We ran PBEsol on Hf3ZrV4Sn4 in Amm2 (remark: doubtful: the cell and its end members may not have kept one structure) and found that its energy of mixing from HfVSn and ZrVSn in the I4/mmm structure is -0.147 meV/atom.